DFT results

formula, space group, method, "abs. cross section per particle volume (small sphere in water, 400–700 nm) [μm²/μm³]", "abs. cross section per particle volume (small sphere in water, 700–1350 nm) [μm²/μm³]"
MgHfZr2C, P4/mmm, r2SCAN, 14, 5.0
AuSc5Se4, I4/m, r2SCAN, 32, 7.7
Hf3NiIr2GaAl2, Amm2, r2SCAN, 11, 3.2
ZrPS, P4/nmm, r2SCAN, 13, 6.8
Ti2Nb3Al4, C2/m, r2SCAN, 13, 4.3
YMgZn4, P6/mmm, r2SCAN, 18, 4.2
La3MgIn2, P4/mmm, r2SCAN, 18, 4.5
Sr4Au3Bi, I4/mmm, r2SCAN, 29, 6.7
Sc3GaO, C2/m, r2SCAN, 20, 6.3
Ag2PSe4, Cmcm, r2SCAN, 5.6, 13
PtTeCl, P42/mmc, r2SCAN+rVV10, 24, 1.0
SrRh2Zn2B, P4/mmm, r2SCAN, 18, 6.5
La2IrPd3Ge4, P4mm, r2SCAN, 24, 6.2
MgPt6Ga8, R-3, r2SCAN, 14, 8.2
Sr3Au3In8, Immm, r2SCAN, 13, 4.2
NdTe2Se, Cmcm, r2SCAN+rVV10, 29, 1.2